DFT results

Within PBEsol, the (10-10) face of Pd2Sn (space group No. 189) (6.4 Å slab) is found to have a γ_surf of 1.44 J/m².
Within r2SCAN, a Bi_Te center (site 1 of 3) in Mg2Cd2SeTe3 (space group No. 160) (1 out of 12) (remark: doubtful: the moment doesn't fit the electron count, so bands are partly filled on this k-mesh) is found to have a total magnetization of the cell of 0.778 Bohr magnetons and a maximum site-projected spin moment of 0.232 Bohr magnetons.
Within LAK, HfZr2Se2Te4 (space group No. 8) is found to have a DOS within ~0.4 eV of EF of 0.187 states/eV per atom.
Within mBEEF, the (010) face of Ag2HgSiSe3Te (space group No. 8) (12.5 Å slab) is found to have an electron affinity χ of 4.88 eV.
Within PET-OMat-S (machine-learned potential), the (010) face of In2GaP2Sb (space group No. 44) (18.8 Å slab) is found to have a γ_surf of 0.58 J/m².
Rb2TeCl2Br4 (space group No. 87) was studied in LDA (remark: doubtful: it includes the strain energy of another functional's geometry), where its E_form equals -1.38 eV per atom.
Within WC, the (100) face of Cu2InSn (space group No. 59) (8.1 Å slab) (remark: doubtful: it includes the strain energy of another functional's geometry) is found to have a γ_surf of 1.02 J/m².
A neutral Pt_S center (site 1 of 4) in a sheet of SnPt3S8 (calculated in a cell of 36 atoms) was studied in PBEsol (remark: doubtful), where its ionisation energy equals 6.13 eV.
The (110) surface of Ca5Mg (space group P4/mmm) (8.4 Å film) was studied in rMS-RPBEl (remark: doubtful: it includes the strain energy of another functional's geometry), where its γ_surf equals 0.47 J/m².
CaMg6VO8 (space group No. 123) was studied in r2SCAN, where its a equals 4.331 Å and its length of lattice vector c equals 8.576 Å.
The (110) face of Pt2PdCu3 (space group No. 123) (3.9 Å slab) was studied in LDA, where its work function Φ equals 5.53 eV.
The (101) surface of Lu2BiO2 (space group I4/mmm) (3.6 Å film) was studied in r2SCAN, where its γ_surf equals 0.92 J/m².
An isolated sheet of LiScI4 (space group No. 12) (2L) was studied in HSE06+D3, where its average nearest-neighbor distance equals 2.878 Å, its thickness excluding van der Waals radii equals 10.46 Å and its mean interlayer spacing ⟨d⟩ equals 7.040 Å.
Cs4Cl3Br (space group No. 65) was studied in SCAN+rVV10, where its theoretical width of the largest electronic gap close to EF equals 4.982 eV and its theoretical highest occupied to lowest unoccupied eigenvalue gap equals 4.982 eV.
A neutral S vacancy (site 6 of 10) in Ta3NbMoS10 (space group R3m) (45-atom cell, from the pure elements) was studied in mBEEF (remark: doubtful: it includes the strain energy of another functional's geometry), where its formation energy equals 2.11 eV.
Within EAM (force field), ZrFePd4 (space group No. 216) is found to have a νH of 0.366, a longitudinal sound speed in the polycrystalline material of 5.341 km/s, a transverse acoustic velocity vT in polycrystalline form of 2.452 km/s and an elastic Debye temperature θD of 327.9 K.
Within MACE-MPA-0 (machine-learned potential), a neutral V_P center (next to 3 Al and 1 Ga) in GaAl2P2As (space group No. 8) (36-atom cell, chemical potentials of the pure elements) is found to have a formation energy of 3.36 eV.
Within PET-OMat-S (machine-learned potential), a neutral V_Co center (next to 6 Co) in TiTa3Co7Cu (space group No. 156) (36-atom cell, chemical potentials of the pure elements) is found to have a formation energy of 2.04 eV.
Within GFN1-xTB (tight binding), a neutral S_W center (site 2 of 2) in Nb2W2S7Te (space group No. 156) (calculated in a cell of 36 atoms) (remark: doubtful: the cells may differ in a second way, such as a distortion that only some of them made, so their differences needn't come from the stated change) is found to have a DOS within ~0.4 eV of EF of 0.572 states/eV per atom.
Within B1WC, a Cu_Ge center (5-fold site) in post-titanite CaGe2O5 (1 out of 8) is found to have a theoretical width of the largest electronic gap close to EF of 1.703 eV, a theoretical highest occupied to lowest unoccupied eigenvalue gap of 1.703 eV, a total magnetization of the cell of 1 Bohr magnetons and a maximum site-projected spin moment of 0.645 Bohr magnetons.
Within HSE06, the (10-10) surface of ScCuIn (space group P-62m) (6.3 Å film) is found to have a work function Φ of 3.86 eV.
Within MACE-MPA-0 (machine-learned potential), AlTaO4 (space group No. 13) is found to have a GH of 93.83 GPa, an E_VRH of 243.0 GPa, a νH of 0.295, a longitudinal sound speed in the polycrystalline material of 6.661 km/s, a transverse acoustic velocity vT in polycrystalline form of 3.592 km/s and an elastic Debye temperature θD of 547.8 K.
Sn6Te7S2 (space group P1) was studied in LDA, where its DOS within ~0.4 eV of EF equals 0.473 states/eV per atom.
When MnSe (NaCl type, Fm-3m) is measured, the band gap is 2.5 eV. Within HSE06, MnSe (space group P4/nmm) is found to have a theoretical width of the largest electronic gap close to EF of 2.680 eV, a theoretical highest occupied to lowest unoccupied eigenvalue gap of 2.680 eV and a maximum site-projected spin moment of 4.379 Bohr magnetons.
Within r2SCAN, the (010) face of CsSnF2Br (space group No. 8) (3.6 Å slab) is found to have an ionisation energy of 5.78 eV.
Within PBEsol, Mg6Zn3HgS2Te8 (space group Cm) is found to have a V/N of 29.7 Å^3/atom.
An In_Sb center in Sr2PtNSb (space group No. 123) (1 out of 6) was studied in optB88-vdW (remark: doubtful: it includes the strain energy of another functional's geometry), where its ΔE_sub equals 1.24 eV.
Experimentally, undoped Cu2ZnSiTe4 (stannite, I-42m) has a band gap of 1.47 eV (300 K, direct). Within N12, an Au_Zn center in stannite Cu2ZnSiTe4 (space group No. 121) (1 out of 4) is found to have a theoretical width of the largest electronic gap close to EF of 0.287 eV and a theoretical highest occupied to lowest unoccupied eigenvalue gap of 0.000 eV.
Hg substituting for Cd (site 5 of 6) in Cd2SSe (space group Pmm2) (1 in 16) was studied in HSE06, where its theoretical width of the largest electronic gap close to EF equals 1.538 eV and its theoretical highest occupied to lowest unoccupied eigenvalue gap equals 1.538 eV.
A Ga_Si center in ZnSiO3 (space group No. 72) (1 out of 8) was studied in HSE06, where its theoretical width of the largest electronic gap close to EF equals 3.542 eV, its theoretical highest occupied to lowest unoccupied eigenvalue gap equals 1.667 eV, its total magnetization of the cell equals 1 Bohr magnetons and its maximum site-projected spin moment equals 0.456 Bohr magnetons.
Within r2SCAN, an As_S center (site 1 of 2) in Zr4S2Se5Te (space group No. 156) (1 out of 6) is found to have a DOS within ~0.4 eV of EF of 0.192 states/eV per atom.
The (311) face of L12 Pt3Ag (5.9 Å slab) was studied in HSE06, where its work function Φ equals 5.04 eV.